compound & space group & case & expt. & theory & remark & total magnetic moment per atom [Bohr magnetons per atom] \\
\hline
L12 Co₃Pt & - & - & - & LDA & - & 1.27 \\
rhodochrosite (manganese(II) carbonate) & R-3c & - & - & mBJ & - & 0.00 \\
MnCrHf₂ & Fm-3m & uniaxial strain ε = -3% along [111] & - & HSE06 & - & 0.72 \\
double perovskite DyBa₂SbO₆ & - & - & - & HSE06 & - & 0.50 \\
Bi₂Cr₂Ra & I4/mmm & at p = 2 GPa & - & HSE06 & - & 0.00 \\
Ti2CoAl5 & P4/mmm & at 4.5 GPa & - & r2SCAN & - & 0.18 \\
NiYb₂BaO₅ & Immm & - & - & PBEsol & 4f moments left out & 0.12 \\
CoIrRu & Pmm2 & - & - & vdW-DF2 & - & 0.39 \\
Ag₄TiSc & P4/mmm & in the ScTiCu₄ lattice & - & PBEsol & - & 0.07 \\
Ni₉Fe₂Cr & P4/mmm & - & - & PBEsol & - & 0.96 \\
Cu₄Co₃Nb₃ & P3m1 & - & - & r2SCAN & - & 0.52 \\
karelianite (vanadium trioxide) & - & - & - & MS-B86bl & - & 0.80 \\
TiVSn2S8 & P-3m1 & - & - & r2SCAN & - & 0.08 \\
FeMoSc & Imma & - & - & PBEsol & - & 0.24 \\
GaFe₇ & I4/mmm & - & - & HSEsol & - & 2.49 \\
Cu₃Ni₆Ru₄Co₂ & C2/m & uniaxial strain ε = -2.25% along [010] & - & r2SCAN & - & 0.47 \\
Heusler SnCo₂Mn & - & +1.5% (111) biaxial strain & unstrained SnCo2Mn (Fm-3m): saturation moment per atom 1.27 μB & PBEsol & - & 1.26 \\
AlCoPt & C2/m & - & - & LDA & - & 0.32 \\
Sr2Cu2Cr2TeS5 & Pm & on the lattice of Ba2Cu2Cr2TeS5 & - & SCAN+rVV10 & - & 0.50 \\
CrCu₂Se₄ & Aem2 & - & - & HSE06 & - & 0.14 \\
WFeSr₂Se₆ & Fm-3m & - & - & AM05 & - & 0.40 \\
InAlGa₂Mn₂ & Cm & - & - & BEEF-vdW & - & 0.48 \\
Ni₃PdRh₃Fe₇ & P4mm & in the Fe₇Co₃PdNi₃ lattice & - & HISS & doubtful: the run may have ended in a false, metastable or unconverged electronic or spin state & 1.93 \\
MgEu₄Sr & P4/mmm & in the SrCa₄Mg lattice & - & r2SCAN & - & 5.24 \\